formula, system, method, remark, result
clean Rh(111) surface, "Mo atom (in ClMoO2; bonded to 2 O and Cl, and to Rh of the surface) of the adsorbed product of the step MoO2Cl2 → MoO2Cl* + Cl*, coverage 1.01 per nm²", r2SCAN ΔSCF on r2SCAN+rVV10 geometries, "its lab check passed, but had no case like this; its calibration, in a metal, may not carry over; the product may have lower forms; less sure for a transition metal in a compound", molybdenum 3d5/2 electron binding energy below the Fermi level after calibration against a single experimental peak 229.60 eV
"TiN(111), with a full layer of NH in the places of the next N", "Mo atom (in ClMoO2; bonded to 2 O and Cl, and to N of the surface) of the adsorbed product of the step N-H* + MoO2Cl2 → N-MoO2Cl* + HCl, coverage 1.08 per nm²", PBEsol ΔSCF on r2SCAN+rVV10 geometries, "its lab check passed, but had no case like this; an idealized termination; its calibration, in a metal, may not carry over; the product may have lower forms; less sure for a transition metal in a compound", molybdenum 3d5/2 electron binding energy below the Fermi level after calibration against a single experimental peak 230.27 eV
"p(2×1)-O/Mo(110) (0.5 ML, threefold hollow)", "surface Mo atom (bonded to O and 10 Mo, and to O of the adsorbate; 1.1 Å below the adsorbate-free surface's top heavy atom) beside intact adsorbed Mo(CO)6, coverage 0.89 per nm²", r2SCAN ΔSCF on r2SCAN+rVV10 geometries, "its lab check passed, but had no case like this; at best metastable, as a reacted form is lower", molybdenum 3d5/2 electron binding energy below the Fermi level after calibration against a single experimental peak 228.09 eV; Mo 3d5/2 CLS relative to the substrate component 0.19 eV; initial-state term of ΔEB(Mo 3d5/2) relative to the substrate line 0.30 eV; core-hole screening contribution to the Mo 3d5/2 BE shift relative to the substrate signal -0.11 eV
bare RuAl(110), "Mo atom (in F5Mo; bonded to 5 F, and to Ru of the surface) of reacted MoF6 (split into F5Mo (on Al and Ru) and F (on Al and Ru)), coverage 1.00 per nm²", RPBE ΔSCF on r2SCAN+rVV10 geometries, "its lab check passed, but had no case like this; its calibration, in a metal, may not carry over; other products may be lower; less sure for a transition metal in a compound", molybdenum 3d5/2 electron binding energy below the Fermi level after calibration against a single experimental peak 229.91 eV
α-cristobalite SiO₂(101) slab with single (Q3) silanols at a coverage of 4.9 nm⁻², "Mo atom (in Cl2MoO; bonded to O and 2 Cl, and to 2 O of the surface) of the adsorbed product of the step O-MoOCl3* + H → O-MoOCl2* + HCl (earlier: MoOCl4 binds at O-H and loses Cl as HCl), coverage 0.61 per nm²", HSE06 ΔSCF on r2SCAN+rVV10 geometries, "its lab check passed, but had no case like this; its calibration, in a metal, may not carry over; the product may have lower forms; about the mean of a spin-split line; functionals disagree widely; less sure for a transition metal in a compound", Mo 3d5/2 XPS peak position on a binding-energy scale zeroed at the adsorbate-free surface's vacuum level and calibrated with one measured line 238.47 eV
clean Ge(100)-p(2×2) with buckled dimers, "Mo atom (in C5MoO5; bonded to 5 C, and to 2 Ge of the surface) of reacted Mo(CO)6 (split into C5MoO5 (on Ge) and CO (on Ge)), coverage 0.78 per nm²", r2SCAN ΔSCF on r2SCAN+rVV10 geometries, "its lab check passed, but had no case like this; its calibration, in a metal, may not carry over; other products may be lower; less sure for a transition metal in a compound", Mo 3d5/2 XPS peak position on a binding-energy scale zeroed at the adsorbate-free surface's vacuum level and calibrated with one measured line 233.08 eV
clean W(110) surface, "Mo atom (in C8H22MoN4; bonded to H and 4 N, and to 2 W of the surface) of reacted Mo(NMe2)4 (split into C8H22MoN4 (on W) and 2 × H (on W)), coverage 0.88 per nm²", r2SCAN ΔSCF on r2SCAN+rVV10 geometries, "its lab check passed, but had no case like this; its calibration, in a metal, may not carry over; other products may be lower; less sure for a transition metal in a compound", molybdenum 3d5/2 electron binding energy below the Fermi level after calibration against a single experimental peak 228.08 eV
"uncovered, distorted (100) face of TaN in its cubic phase", "Mo atom (in F6Mo; bonded to 6 F, and to N and Ta of the surface) of reacted MoF6 (split into F5Mo (on N and Ta) and F (on Ta)), coverage 0.65 per nm²", RPBE ΔSCF on r2SCAN+rVV10 geometries, "its lab check passed, but had no case like this; the thin slab distorts; the surface is metastable, as it has a lower form; the slab is probably too thin, so it may be 0.4 eV off; its calibration, in a metal, may not carry over; other products may be lower; less sure for a transition metal in a compound", molybdenum 3d5/2 electron binding energy below the Fermi level after calibration against a single experimental peak 229.64 eV
"bare, unpassivated NiSi(010) (space group No. 62, Pnma setting, b shortest)", "Mo atom (bonded to 6 F) of intact adsorbed MoF6, coverage 0.89 per nm²", PBEsol ΔSCF on r2SCAN+rVV10 geometries, "its lab check passed, but had no case like this; the thin slab distorts; the surface is metastable, as it has a lower form; partly dissociated, with a bond stretched by over 18%; its calibration, in a metal, may not carry over; at best metastable, as a reacted form is lower; about the mean of a spin-split line; less sure for a transition metal in a compound", molybdenum 3d5/2 electron binding energy below the Fermi level after calibration against a single experimental peak 229.73 eV
m-HfO₂(010) between two Mo(110) contacts (5.6 extra O/nm²), Mo atom (bonded to 10 Mo at 2.57 to 3.19 Å and 1 Hf at 3.52 Å; in the electrode's outer plane) in a stack, LAK ΔSCF on r2SCAN geometries, atoms' shifts narrowly missed their lab check; one small model of the interface, "Mo 3d5/2 CEBE (zero at EF, scale calibrated to one measured line) 227.82 eV; relative Mo 3d binding energy (mean line inside the electrode set to zero) -0.37 eV"
a-Al₂O₃ (7.2 F/nm²), "Mo atom (in F6Mo; bonded to 6 F, and to O of the surface) of reacted MoF6 (turned into F6MoO (with O from the slab, on Al)), coverage 0.90 per nm²", HSE06 ΔSCF on r2SCAN+rVV10 geometries, "its lab check passed, but had no case like this; one small patch, and a learned potential made the glass; the surface is metastable, as it has a lower form; its calibration, in a metal, may not carry over; other products may be lower; less sure, as electrons probably drifted into a level that the hole pulls down; functionals disagree widely; less sure for a transition metal in a compound", Mo 3d5/2 XPS peak position on a binding-energy scale zeroed at the adsorbate-free surface's vacuum level and calibrated with one measured line 242.83 eV
amorphous Al₂O₃ film with Mo(110) top and bottom electrodes and 6.2 × 10¹⁴ cm⁻² of extra oxygen, "Mo atom (bonded to 2 O at 2.10 to 2.28 Å, 1 N at 2.11 Å and 4 Mo at 2.77 to 3.27 Å; bonded to the added N; in the electrode's outer plane) at interstitial N (1.3 Å outside the electrode's outer plane) in a stack", LAK ΔSCF on r2SCAN geometries, "atoms' shifts narrowly missed their lab check; one small model of the interface; the stack has a lower, rebuilt form; includes a wider rearrangement of the stack", "Mo 3d5/2 CEBE (zero at EF, scale calibrated to one measured line) 228.62 eV; Mo 3d binding energy shift with respect to the average peak position within the electrode without the defect 0.50 eV"
MgO(100) (clean surface), "Mo atom (bonded to 2 O and 2 Cl, and to O of the surface) of intact adsorbed MoO2Cl2, coverage 0.71 per nm²", HSE06 ΔSCF on r2SCAN+rVV10 geometries, "its lab check passed, but had no case like this; its calibration, in a metal, may not carry over; a bond of the surface opens; less sure, as electrons probably drifted into a level that the hole pulls down; functionals disagree widely; less sure for a transition metal in a compound", Mo 3d5/2 XPS peak position on a binding-energy scale zeroed at the adsorbate-free surface's vacuum level and calibrated with one measured line 237.64 eV
gaseous dichlorodioxomolybdenum (MoO2Cl2), "Mo atom (bonded to 2 O and 2 Cl), isolated molecule", r2SCAN ΔSCF on r2SCAN+rVV10 geometries, "its lab check passed, but lacked some of these elements; its calibration, in a metal, may not carry over; functionals disagree widely; less sure for a transition metal in a compound", "Mo 3d5/2 CEBE (vs. vacuum, calibrated to one measured line) 239.61 eV"
clean Co(0001) surface, "Mo atom (in Cl3Mo; bonded to 3 Cl, and to 2 Co of the surface) of the adsorbed product of the step MoCl4* → MoCl3* + Cl* (earlier: MoCl5 dissociates at its bond to Cl), coverage 1.19 per nm²", RPBE ΔSCF on r2SCAN+rVV10 geometries, "its lab check passed, but had no case like this; its calibration, in a metal, may not carry over; the product may have lower forms; about the mean of a spin-split line; less sure for a transition metal in a compound", molybdenum 3d5/2 electron binding energy below the Fermi level after calibration against a single experimental peak 228.38 eV